The reaction O-H* + MoCp2H2 → O-MoH2(C5H5)* + CpH (MoCp2H2 = bis(cyclopentadienyl)dihydridomolybdenum) on methylated amorphous SiO2 (a model of SiOCH), with 2.8 Si-CH3 and 1.4 OH per nm² (1.45 nm² cell) was studied in r²SCAN+rVV10 (remark: one patch of a glass that a learned potential made; the slab may have a lower form), where its zero-point correction to the transition-state energy (relative to the separated reactants) equals 0.02 eV.
The reaction O-H* + GaMe3 → O-GaMe2* + CH4 (first ligand exchange) on hydroxylated monoclinic ZrO2(-111), with 2.3 terminal OH, 2.3 bridging OH and 2.3 H2O per nm² (1.33 nm² cell) was studied in r²SCAN+rVV10, where its zero-point correction to the transition-state energy (relative to the separated reactants) equals -0.05 eV and its zero-point correction to the reaction energy (from the separated reactants to the separated products) equals 0.01 eV.
Within r²SCAN+rVV10, the reaction Si-C + H2 → Si-H + H-C of one molecule with one Si-C bond in amorphous SiBCN with 8 at.% H (Si₂₈B₂₄N₅₄C₈H₁₀ model) (at one 1.77 Å bond picked for a low transition state and for a low product, with the attacked Si bonded to 2 N and 1 C, and the leaving C to 1 B and 2 Si at angles of 110° and 117° to the bond) (remark: the glass is a bond-switching model; other bonds change too; this glass's gap and easiest reactions may be those of defects; the attacked bond doesn't fully break) is found to have a zero-point correction to the transition-state energy (relative to the free gas and the empty glass) of 0.12 eV and a zero-point correction to the reaction energy (from the free gas and the empty glass) of 0.26 eV.
Within r²SCAN+rVV10, the reaction Al-O + CH3OH → Al-OCH3 + H-O of one molecule with one Al-O bond in amorphous Al₂O₃ network (one typical site with d(Al–O) = 1.91 Å, CN(attacked Al) = 5 O, CN(leaving O) = 4 Al, ∠Al–O–Al = 91°, 92° and 156° to this bond) (remark: a learned potential made the glass; other bonds change too; the attacked bond doesn't fully break; includes a lasting rearrangement of the glass) is found to have a zero-point correction to the transition-state energy (relative to the free gas and the empty glass) of 0.05 eV and a zero-point correction to the reaction energy (from the free gas and the empty glass) of 0.15 eV.
Within r²SCAN+rVV10, the reaction Si-N + H2S → Si-SH + H-N of one molecule with one Si-N bond in hydrogenated amorphous silicon carbonitride (SiCN:H) with 39% H (modelled as Si36N22C28H54) (at one 1.71 Å bond picked for a low transition state, with the attacked Si bonded to 4 N, and the leaving N to 1 H and 2 Si at angles of 112° and 127° to the bond) (remark: the glass is a bond-switching model; rough, as the saddle's unstable mode wasn't resolved; the attacked bond doesn't fully break; a higher saddle may lie on the way; the product is barely a minimum) is found to have a zero-point correction to the transition-state energy (relative to the free gas and the empty glass) of 0.15 eV.
Within r²SCAN+rVV10, the reaction Si-H + H2 → Si-H + H2 of one molecule with one Si-H bond in hydrogenated amorphous silicon-carbon alloy (a-SiC:H) with 42 at.% H (model composition Si₄₀C₄₄H₆₀) (r(Si–H) = 1.47 Å, one bond selected for low ETS, attacked Si CN = 1 (H) + 3 (C), leaving H CN = 1 (Si)) (remark: the glass is a bond-switching model; other bonds change too) is found to have a zero-point correction to the transition-state energy (relative to the free gas and the empty glass) of 0.11 eV.
The reaction O-H* + HfCl4 → O-HfCl3* + HCl (first ligand exchange) on amorphous InGaZnO₄ with a surface OH concentration of 6.9 per nm² (1.16 nm² surface cell) was studied in r²SCAN+rVV10 (remark: one patch of a glass that a learned potential made), where its zero-point correction to the transition-state energy (relative to the separated reactants) equals -0.10 eV and its zero-point correction to the reaction energy (from the separated reactants to the separated products) equals -0.10 eV.
Within r²SCAN+rVV10, the reaction C=C + H2O → C(OH)-CH of one molecule with one C=C bond in amorphous C₉₆H₅₄ (a-C:H, [H] = 36 at.%) (at one 1.33 Å bond picked as typical, with the attacked C bonded to 3 C, and the double bond's other C to 3 C at angles of 108° and 125° to the bond) (remark: the glass is a bond-switching model; the highest of 2 saddles) is found to have a zero-point correction to the transition-state energy (relative to the free gas and the empty glass) of 0.05 eV.
The etch step (*Si)3SiF + Cl(g) → (*Si)2SiClF + *Si• (Cl• breaking the Si-Si back bond) on Si(111), with one F on each top Si atom (1.15 nm² cell) was studied in r²SCAN+rVV10 (remark: its electronic state is in doubt; the saddle may be that of another motion; without the halogen atom's spin-orbit coupling), where its zero-point correction to the transition-state energy (relative to the separated reactants) equals 0.01 eV.
Within r²SCAN+rVV10, the reaction Al-O + H2O → Al-OH + H-O of one molecule with one Al-O bond in amorphous Al2SiO5 (at one 1.92 Å bond picked for a low transition state, with the attacked Al bonded to 5 O, and the leaving O to 3 Al at angles of 124° and 127° to the bond) (remark: a learned potential made the glass; rough, as the saddle's unstable mode wasn't resolved; a higher saddle may lie on the way) is found to have a zero-point correction to the transition-state energy (relative to the free gas and the empty glass) of 0.02 eV.
Within r²SCAN+rVV10, the reaction OH* + BuSH → SBu* + H2O (BuSH = butanethiol) on O-terminated TiN(111) with 1 ML O on the sites of the next N layer and H on 1/3 of the O atoms (0.93 nm² supercell) is found to have a zero-point correction to the transition-state energy (relative to the separated reactants) of 0.10 eV.
The reaction Si-O + H2 → Si-H + H-O of one molecule with one Si-O bond in amorphous SiOCN with 11 at.% H (Si₄₀O₄₀N₁₈C₁₀H₁₄ model) (at one Si–O–Si linkage of 158°, 1.67 Å breaking bond selected for a low-energy saddle point, target Si bonded to 3 O and 1 C, leaving O to 2 Si) was studied in r²SCAN+rVV10 (remark: the glass is a bond-switching model; other bonds change too; the highest of 2 saddles; rough, as the saddle's unstable mode wasn't resolved), where its zero-point correction to the transition-state energy (relative to the free gas and the empty glass) equals 0.23 eV.